First-principles data

TiNbZn2 in P4/mmm, -1% uniaxial strain along [100] / r²SCAN / c: 3.920 Å / crystallographic density Dx: 7.309 g/cm^3 / average nearest-neighbor distance ⟨dNN⟩: 2.779 Å / shortest bond length from Ti to its first coordination sphere: 2.779 Å / longest center-to-vertex distance in the Ti coordination polyhedron: 2.805 Å / average transverse strain: 0.355 %
monoclinic SnCdS2 in C2/m, fixed PbSnS2 cell / HSE06 / theoretical Eg (direct): 1.330 eV
orthorhombic TaZrSi in Imma / PBEsol (remark: without LO-TO splitting) / top zone-centre optical mode: 428 cm-1
orthorhombic Cd3ZnSeTe3 in Pmm2 / PBEsol / formation enthalpy: -0.42 eV atom⁻¹
orthorhombic TiTe in Pnma / PBEsol (remark: without LO-TO splitting) / top zone-centre optical mode: 259 cm-1
tetragonal Al2ZnTe4 in I-4 / PET-OMat-S (machine-learned potential) / formation enthalpy: -0.47 eV atom⁻¹
cubic TaKO3, relaxed from Pm-3m / LDA / Poisson's ratio (Hill): 0.245 / isotropic aggregate VP: 7.453 km/s / shear sound speed (polycrystalline): 4.329 km/s / elastic Debye temperature θD: 618.2 K; vs measured: Poisson's ratio = 0.27, Debye temperature = 594 K (cubic perovskite, from elastic constants, low-temperature limit)
hexagonal GaPd2Zr in P63/mmc / r2SCAN+D3(BJ)-ATM / formation enthalpy: -0.79 eV atom⁻¹